First-principles data

Crystal; Symmetry; Method; Result
Sc3Ru3Ge2B; P-62m; r2SCAN meta-GGA; bulk modulus B 164 GPa
Tl2VI4Br2; C2/m; r2SCAN+U+rVV10; "effective mass of holes in the b direction 0.74 m_e; mh at 2° to [001] 1.8 m_e; hole effective mass at 2° from the normal to the bc plane 1.9 m_e"
Fr2Au2S3; C2/c; r2SCAN+rVV10; volume 31.5 A^3/atom
LiTlCeSe3; P21/m; r2SCAN+rVV10; "Tl 6s orbital occupancy per atom 1.9; VBM-referenced center of mass of the occupied Tl 6s partial DOS -4.00 eV; Tl 6p orbital occupancy per atom 0.9; Ce 5d orbital occupancy per atom 2.1; Ce 4f orbital occupancy per atom 1.0; VBM-referenced center of mass of the occupied Ce 4f partial DOS -0.79 eV"
BaInIO6; P312; r2SCAN meta-GGA; r²SCAN bandgap excluding SOC 2.99 eV
Ba5Te4I; Immm; r2SCAN+rVV10; "ε1 at 633 nm 4.2; imaginary permittivity ε″ at 633 nm 0.13"
CuRh2O6; Pmn21; r2SCAN shifted to the HSE06 gap; "refractive index at 589 nm for light polarized along a 2.10; refractive index nb at 589 nm 3.17; refractive index along the c axis at 589 nm 3.06"
AgAlSe2; P3m1; r2SCAN meta-GGA; formation enthalpy -0.64 eV/atom